DFT-LDA predicts that the Co-decorated Σ9 [1-10] (221) symmetrical tilt GB in CsCl-type NiAl (Co on Al sites) (segregant areal density 4.06 nm^-2) (remark: a lower structure may exist) has a m_Co, magnetic moment of the Co solute of 1.03 μ_B.